{"compound": "TiGeO4", "space_group": "P2_1/c, monoclinic", "system": "Sb incorporated on the Ge sublattice, at the allowed chemical potentials that minimize its formation energy", "method": "r²SCAN with HSE06 band edges", "remark": "further charges may be stable", "ΔEf(q = +1) with the Fermi energy at the VBM [eV]": -2.33, "ΔEf(q = 0) with the Fermi energy at the VBM [eV]": 0.67}
{"compound": "iron scandium bromide FeSc7Br12", "space_group": "R-3, rhombohedral", "method": "r²SCAN+rVV10 shifted to the HSE06 gap", "lowest photon energy with direct absorption coefficient α_dir ≥ 10 μm⁻¹ [eV]": 2.13}